Computed values

Compound  Case  Functional  Remark  Result
gaseous BHBr2  name: dibromoborane  G0W0@ωB97X-D3(BJ)//ωB97X-D3(BJ)  not checked against measurements  binding energy of occupied level 7 (counted from the highest, with levels of like energy grouped) 24.5 eV; binding energy of occupied level 8 (counted from the highest, with levels of like energy grouped) 25.3 eV
gaseous InMe(NiPr2)  name: (diisopropylamido)(methyl)indium  G0W0@ωB97X-D3(BJ)//ωB97X-D3(BJ)  not checked against measurements  binding energy of occupied level 7 (counted from the highest, with levels of like energy grouped) 11.9 eV; binding energy of occupied level 8 (counted from the highest, with levels of like energy grouped) 12.3 eV; binding energy of occupied level 9 (counted from the highest, with levels of like energy grouped) 12.5 eV; binding energy of occupied level 10 (counted from the highest, with levels of like energy grouped) 13.0 eV; binding energy of occupied level 11 (counted from the highest, with levels of like energy grouped) 13.5 eV; binding energy of occupied level 12 (counted from the highest, with levels of like energy grouped) 13.8 eV
gaseous GaHI  name: hydridoiodogallium  G0W0@ωB97X-D3(BJ)//ωB97X-D3(BJ)  not checked against measurements  binding energy of occupied level 7 (counted from the highest, with levels of like energy grouped) 15.0 eV; binding energy of occupied level 8 (counted from the highest, with levels of like energy grouped) 21.0 eV; binding energy of occupied level 9 (counted from the highest, with levels of like energy grouped) 27.0 eV
gaseous TiMeCl2  name: dichloro(methyl)titanium  G0W0@ωB97X-D3(BJ)//ωB97X-D3(BJ)  not checked against measurements  binding energy of occupied level 7 (counted from the highest, with levels of like energy grouped) 12.7 eV; binding energy of occupied level 8 (counted from the highest, with levels of like energy grouped) 13.3 eV; binding energy of occupied level 9 (counted from the highest, with levels of like energy grouped) 13.4 eV; binding energy of occupied level 10 (counted from the highest, with levels of like energy grouped) 14.5 eV; binding energy of occupied level 11 (counted from the highest, with levels of like energy grouped) 22.2 eV; binding energy of occupied level 12 (counted from the highest, with levels of like energy grouped) 24.4 eV
gaseous SiCl(OMe)3  name: chlorotrimethoxysilane  G0W0@ωB97X-D3(BJ)//ωB97X-D3(BJ)  -  binding energy of occupied level 7 (counted from the highest, with levels of like energy grouped) 15.4 eV; binding energy of occupied level 8 (counted from the highest, with levels of like energy grouped) 15.6 eV; binding energy of occupied level 9 (counted from the highest, with levels of like energy grouped) 16.0 eV; binding energy of occupied level 10 (counted from the highest, with levels of like energy grouped) 16.3 eV; binding energy of occupied level 11 (counted from the highest, with levels of like energy grouped) 16.9 eV; binding energy of occupied level 12 (counted from the highest, with levels of like energy grouped) 18.3 eV
gaseous RhCp(C2Me2)(CO)  name: (2-butyne)(carbonyl)(cyclopentadienyl)rhodium  G0W0@ωB97X-D3(BJ)//ωB97X-D3(BJ)  not checked against measurements  binding energy of occupied level 7 (counted from the highest, with levels of like energy grouped) 10.7 eV; binding energy of occupied level 8 (counted from the highest, with levels of like energy grouped) 10.8 eV; binding energy of occupied level 9 (counted from the highest, with levels of like energy grouped) 13.1 eV; binding energy of occupied level 10 (counted from the highest, with levels of like energy grouped) 13.6 eV; binding energy of occupied level 11 (counted from the highest, with levels of like energy grouped) 14.0 eV; binding energy of occupied level 12 (counted from the highest, with levels of like energy grouped) 14.5 eV
gaseous Al(NEt2)2  name: bis(diethylamido)aluminium  G0W0@ωB97X-D3(BJ)//ωB97X-D3(BJ)  not checked against measurements  binding energy of occupied level 7 (counted from the highest, with levels of like energy grouped) 11.8 eV; binding energy of occupied level 8 (counted from the highest, with levels of like energy grouped) 12.1 eV; binding energy of occupied level 9 (counted from the highest, with levels of like energy grouped) 12.5 eV; binding energy of occupied level 10 (counted from the highest, with levels of like energy grouped) 13.0 eV; binding energy of occupied level 11 (counted from the highest, with levels of like energy grouped) 13.4 eV; binding energy of occupied level 12 (counted from the highest, with levels of like energy grouped) 13.7 eV
gaseous Rh(OH)  name: hydroxorhodium  G0W0@ωB97X-D3(BJ)//ωB97X-D3(BJ)  not checked against measurements  binding energy of occupied level 7 (counted from the highest, with levels of like energy grouped) 11.3 eV; binding energy of occupied level 8 (counted from the highest, with levels of like energy grouped) 11.9 eV; binding energy of occupied level 9 (counted from the highest, with levels of like energy grouped) 12.2 eV; binding energy of occupied level 10 (counted from the highest, with levels of like energy grouped) 15.3 eV; binding energy of occupied level 11 (counted from the highest, with levels of like energy grouped) 28.9 eV
gaseous GeH(NH2)2  name: diamidohydridogermanium  G0W0@ωB97X-D3(BJ)//ωB97X-D3(BJ)  not checked against measurements  binding energy of occupied level 7 (counted from the highest, with levels of like energy grouped) 12.8 eV; binding energy of occupied level 8 (counted from the highest, with levels of like energy grouped) 13.4 eV; binding energy of occupied level 9 (counted from the highest, with levels of like energy grouped) 16.3 eV; binding energy of occupied level 10 (counted from the highest, with levels of like energy grouped) 16.7 eV; binding energy of occupied level 11 (counted from the highest, with levels of like energy grouped) 17.6 eV; binding energy of occupied level 12 (counted from the highest, with levels of like energy grouped) 26.2 eV
gaseous Fe(PF3)  name: (trifluorophosphine)iron  G0W0@ωB97X-D3(BJ)//ωB97X-D3(BJ)  not checked against measurements; a ground state's spin is unsure  binding energy of occupied level 7 (counted from the highest, with levels of like energy grouped) 13.7 eV; binding energy of occupied level 8 (counted from the highest, with levels of like energy grouped) 16.0 eV; binding energy of occupied level 9 (counted from the highest, with levels of like energy grouped) 16.4 eV; binding energy of occupied level 10 (counted from the highest, with levels of like energy grouped) 17.5 eV; binding energy of occupied level 11 (counted from the highest, with levels of like energy grouped) 18.8 eV; binding energy of occupied level 12 (counted from the highest, with levels of like energy grouped) 19.5 eV
gaseous RuI2  name: ruthenium diiodide  G0W0@ωB97X-D3(BJ)//ωB97X-D3(BJ)  not checked against measurements  binding energy of occupied level 7 (counted from the highest, with levels of like energy grouped) 10.3 eV; binding energy of occupied level 8 (counted from the highest, with levels of like energy grouped) 10.6 eV; binding energy of occupied level 9 (counted from the highest, with levels of like energy grouped) 11.5 eV; binding energy of occupied level 10 (counted from the highest, with levels of like energy grouped) 12.0 eV; binding energy of occupied level 11 (counted from the highest, with levels of like energy grouped) 12.3 eV; binding energy of occupied level 12 (counted from the highest, with levels of like energy grouped) 12.8 eV
gaseous Rh(MeCp)  name: (methylcyclopentadienyl)rhodium  G0W0@ωB97X-D3(BJ)//ωB97X-D3(BJ)  not checked against measurements  binding energy of occupied level 7 (counted from the highest, with levels of like energy grouped) 9.0 eV; binding energy of occupied level 8 (counted from the highest, with levels of like energy grouped) 10.1 eV; binding energy of occupied level 9 (counted from the highest, with levels of like energy grouped) 12.2 eV; binding energy of occupied level 10 (counted from the highest, with levels of like energy grouped) 12.4 eV; binding energy of occupied level 11 (counted from the highest, with levels of like energy grouped) 12.6 eV; binding energy of occupied level 12 (counted from the highest, with levels of like energy grouped) 12.8 eV